Simulation summary

PH3 adsorbate on the Al/Co-terminated CoAl(110) facet / rev-vdW-DF2 / shortest P-Co distance (adsorbate P, surface Co): 2.14 angstrom / P–H bond distance in the adsorbate: 1.43 angstrom
PF on Co(0001) / rev-vdW-DF2 / shortest P-Co distance (adsorbate P, surface Co): 2.12 angstrom / F–P bond distance in the adsorbate: 1.60 angstrom
PF3 on Si-terminated CoSi2(111) / rev-vdW-DF2 / shortest P-Co distance (adsorbate P, surface Co): 2.08 angstrom / F–P bond distance in the adsorbate: 1.58 angstrom